Simulation summary

B2PAs (I-42d) (+0.8% biaxial strain in the (100) plane) was studied in DFT-PBEsol, where its average volume per atom equals 12.7 Å³/atom. N4 Sc2 Zn1 Zr1 (I-4, tetragonal) was studied in r2SCAN+D3(BJ), where its average volume per atom equals 13.9 Å³/atom.